Simulation summary

D023 Al₃Zr (space group I4/mmm, No. 139)
functional: LDA
average DOS within approximately ±0.2 eV of the Fermi level: 0.267 states/eV per atom

monoclinic Ge₃Ni₂Pd₂Si (space group Pm, No. 6), ε_biax = -2% in the (001) plane
functional: PBE
average DOS within approximately ±0.2 eV of the Fermi level: 0.348 states/eV per atom
E_strained − E_unstrained: 7.348 meV atom⁻¹
half-trace of the in-plane stress tensor (compression negative): -3.791 GPa

trigonal AsBiGaIn (space group P3m1, No. 156), lattice fixed to that of InGaAsSb
functional: PBEsol+D3(BJ)
remark: doubtful
average DOS within approximately ±0.2 eV of the Fermi level: 0.209 states/eV per atom

tetragonal O₆Pb₂RuSn (space group P4/mmm, No. 123)
functional: PBEsol
average DOS within approximately ±0.2 eV of the Fermi level: 0.416 states/eV per atom

rhombohedral Co₂Ga₅Ru₃ (space group R3̄m, No. 166)
functional: LDA
remark: doubtful
average DOS within approximately ±0.2 eV of the Fermi level: 0.582 states/eV per atom

cubic Au₄BiPb (space group F4̄3m, No. 216), ε_biax = +1.6% in the (001) plane
functional: PBE
average DOS within approximately ±0.2 eV of the Fermi level: 0.356 states/eV per atom
half-trace of the in-plane stress tensor (compression negative): 0.794 GPa

WMo (space group Cmmm), -2% biaxial strain in the (010) plane
functional: r2SCAN
average DOS within approximately ±0.2 eV of the Fermi level: 0.471 states/eV per atom
mean magnitude of the group velocity on the Fermi surface: 8.089 10⁵ m/s
E_strained − E_unstrained: 21.24 meV atom⁻¹
half-trace of the in-plane stress tensor (compression negative): -11.34 GPa

HfTaSe4, sheet
functional: PBEsol
average DOS within approximately ±0.2 eV of the Fermi level: 0.370 states/eV per atom

tetragonal GePdRu (space group P4/nmm, No. 129), +3% biaxial (001) strain at constant perpendicular cell length
functional: PBEsol
average DOS within approximately ±0.2 eV of the Fermi level: 1.384 states/eV per atom
maximum site-projected spin moment: 0.000 Bohr magnetons

tetragonal Si₅Ta₃ (space group P4/mmm, No. 123), under 10 GPa
functional: r2SCAN
average DOS within approximately ±0.2 eV of the Fermi level: 0.709 states/eV per atom

tetragonal N₅TaW₄ (space group I4/m, No. 87), under 3 GPa
functional: r2SCAN
average DOS within approximately ±0.2 eV of the Fermi level: 0.360 states/eV per atom

NbRhCoAg (space group Pmmm), +1% biaxial strain in the (001) plane
functional: r2SCAN
average DOS within approximately ±0.2 eV of the Fermi level: 0.248 states/eV per atom
mean magnitude of the group velocity on the Fermi surface: 3.907 10⁵ m/s
E_strained − E_unstrained: 2.772 meV atom⁻¹
half-trace of the in-plane stress tensor (compression negative): 3.199 GPa